Calculated properties

## titanium(IV) carbide (space group Fm-3m, #225), V_C–He complex, He next to 6 Ti and 12 C, including the vacancy's formation, He taken from He gas, removed C referred to the pure element
RPBE on rescaled r2SCAN geometries results
remark: not checked against measurements
solution energy without ZPE correction: 2.56 eV
ΔE_sol (with r2SCAN ZPE correction): 2.62 eV

## tantalum heminitride (space group P-31m, #162), V_Ta–B complex, B next to 5 Ta and 2 N, including the vacancy's formation, B taken from B2H6 with release of H2, removed Ta referred to the pure element
RPBE on rescaled r2SCAN geometries results
remark: not checked against measurements; a site further from the vacancy may bind it more
solution energy without ZPE correction: 2.49 eV
ΔE_sol (with r2SCAN ZPE correction): 2.18 eV